First-principles data

crystal & symmetry & functional & remark & mixing energy relative to Li₂TaNbO₆ and Na₂TaNbO₆ in the R3 structure [meV/atom] \\
\hline
NaLiTaNbO6 & R3 & RPBE & doubtful: it includes the strain energy of another functional's geometry & 16.39 \\